DFT results

When the (010) orthorhombic Sr₂Ge surface (atoms: as cut) is calculated with DD-RSH-CAM, as a correction to r2SCAN, the DD-RSH-CAM ionization potential is 3.51 eV and the electron affinity χ calculated with DD-RSH-CAM is 2.76 eV.